First-principles data

Formula & Case & Method & Remark & Result \\
\hline
Zn in place of Al, Ga or In at the interface of In0.5Al0.5P on In0.5Ga0.5P(001) & 1.55×10¹⁴ per cm² & r2SCAN & - & energy relative to the main interface site (in place of In, in the interior of In0.5Ga0.5P) 0.01 eV; energy relative to the main interface site (in place of Ga, in the interior of In0.5Ga0.5P) -0.03 eV; energy relative to the main interface site (in place of Ga, in the eighth atomic layer of In0.5Ga0.5P) -0.03 eV; energy relative to the main interface site (in place of In, in the fourth atomic layer of In0.5Ga0.5P) 0.05 eV; energy relative to the main interface site (in place of Ga, in the fourth atomic layer of In0.5Ga0.5P) 0.00 eV; energy relative to the main interface site (in place of In, in the second atomic layer of In0.5Ga0.5P) 0.09 eV \\
P_Si substitutional defect at the Si(001)/C49-TiSi$_{2}$(010) interface & incorporated dose: 1.69x10^14 at/cm2 & HSE06 & the contact is strongly strained; an idealized interface; the same calculation in r2SCAN failed its lab check & energy relative to the main interface site (in place of Si, in the interior of Si) 1.73 eV; energy relative to the main interface site (in place of Si, in the third atomic layer of Si) 1.15 eV; energy relative to the main interface site (in place of Si, in the first atomic layer of C49-TiSi2) 0.00 eV; energy relative to the main interface site (in place of Si, in the interior of C49-TiSi2) 1.06 eV \\
interfacial nitrogen impurity on silicon lattice sites, CoSi$_{2}$(110) on Si(110) & incorporated dose: 1.59x10^14 at/cm2 & HSE06 & another sort of site lies lower; the contact is strongly strained; a lone dopant may differ; an idealized interface; the same calculation in r2SCAN failed its lab check & energy relative to the main interface site (in place of Si, in the interior of Si) 1.03 eV; energy relative to the main interface site (in place of Si, in the first atomic layer of Si) 0.00 eV; energy relative to the main interface site (as an interstitial, in the interface) -1.31 eV \\
Na in an interfacial interstitial site of the Ge-on-Si(111) heterostructure & incorporated dose: 1.95x10^14 at/cm2 & HSE06 & - & energy relative to the main interface site (as an interstitial, in the interior of Si) 0.20 eV; energy relative to the main interface site (as an interstitial, in the interface) 0.00 eV; energy relative to the main interface site (as an interstitial, in the interior of Ge) 0.06 eV \\
substitutional Sb on the Ge site at the GaAs/Ge(110) interface & incorporated dose: 1.46x10^14 at/cm2 & HSE06 & - & energy relative to the main interface site (in place of Ge, in the interior of Ge) 0.04 eV; energy relative to the main interface site (in place of Ge, in the second atomic layer of Ge) 0.08 eV; energy relative to the main interface site (in place of Ge, in the first atomic layer of Ge) 0.00 eV \\
P in place of As at the interface of In0.5Al0.5As on In0.5Ga0.5As(001) & 1.44×10¹⁴ per cm² & r2SCAN & - & energy relative to the main interface site (in place of As, in the interior of In0.5Ga0.5As) 0.06 eV; energy relative to the main interface site (in place of As, in the seventh atomic layer of In0.5Ga0.5As) 0.06 eV; energy relative to the main interface site (in place of As, in the third atomic layer of In0.5Ga0.5As) 0.05 eV; energy relative to the main interface site (in place of As, in the first atomic layer of In0.5Ga0.5As) 0.03 eV; energy relative to the main interface site (in place of As, in the second atomic layer of In0.5Al0.5As) 0.00 eV; energy relative to the main interface site (in place of As, in the interior of In0.5Al0.5As) 0.00 eV \\
interstitial hydrogen at an abrupt SiO$_{2}$/Si(110) interface & incorporated dose: 1.59x10^14 at/cm2 & r2SCAN & another sort of site lies lower; a nearly equal site gives another shift; energies inside the oxide are probably several eV too high; an idealized interface; this method failed its lab check & energy relative to the main interface site (as an interstitial, in the interior of Si) 0.22 eV; energy relative to the main interface site (as an interstitial, in the interface) 0.00 eV; energy relative to the main interface site (in place of O, in the interface) -1.22 eV; energy relative to the main interface site (in place of O, in the interior of SiO2) 0.81 eV; energy relative to the main interface site (as an interstitial, in the interior of SiO2) 0.87 eV \\
interfacial selenium impurity on silicon lattice sites, TiN(001) on Si(001) & incorporated dose: 1.35x10^14 at/cm2 & r2SCAN & a lone dopant may differ; an idealized interface; this method failed its lab check & energy relative to the main interface site (in place of Si, in the interior of Si) 2.98 eV; energy relative to the main interface site (in place of Si, in the seventh atomic layer of Si) 2.90 eV; energy relative to the main interface site (in place of Si, in the third atomic layer of Si) 1.76 eV; energy relative to the main interface site (in place of Si, in the first atomic layer of Si) 0.00 eV \\